CdGeN2 [Pna21] by r²SCAN => formation energy -0.11 eV/atom
cubic Cu (100)/SiO2 (001) [P4_12_12] interface by r2SCAN+rVV10 with HSE06 band edges (remark: this method failed a lab check: a barrier's change between two metals on one substrate) => Schottky barrier height for electrons 3.61 eV, Schottky barrier height for holes 3.94 eV [expt.: Cu on SiO2 (amorphous): Schottky barrier for electrons 3.8 eV (film, metal Fermi level to SiO2 conduction band edge, MOS structure)]
cubic TiN (100)/hexagonal YInO3 (10-10) junction by r2SCAN+rVV10 => minimum distance across the interface d_min 2.06 Å, interface dipole potential -0.00545 eV
tetragonal HfGeO4 (001)/cubic CdTe (100) junction by r2SCAN+rVV10 => work of separation per unit area 0.339 J/m², minimum distance across the interface d_min 2.54 Å, interface dipole potential -0.221 eV
Fm-3m BaF2(110) on I-42d CuAlTe2(110) by r2SCAN+rVV10 => work of separation per unit area 0.787 J/m², minimum distance across the interface d_min 1.74 Å, interface dipole potential -2.25 eV
C2/m Al2O3(100) on P42/mnm GeO2(100) by r2SCAN+rVV10 with HSE06 band edges => ΔEv (Al2O3 relative to GeO2) 0.597 eV, ΔEc (Al2O3 relative to GeO2) 3.49 eV
cubic Cs (100)/cubic YRh2 (100) junction, coincidence cell 2 by r2SCAN+rVV10 => work of separation per unit area 1.09 J/m², minimum distance across the interface d_min 3.49 Å, contact potential difference -2.28 eV
cubic Co2FeAl (111)/hexagonal BN (0001) junction by r2SCAN+rVV10 (remark: this method failed a lab check: work of separation) => work of separation per unit area 0.581 J/m²